Calculated properties

reaction Rh(hfac)(CO)2* + H* → Rh(CO)2* + Hhfac* on Rh(211), Hhfac: hexafluoroacetylacetone (enol), hfac: hexafluoroacetylacetonate by RPBE//rev-vdW-DF2 (remark: this method puts whole depositions too far uphill) => Δ$_{r}$E for separately adsorbed species -0.33 eV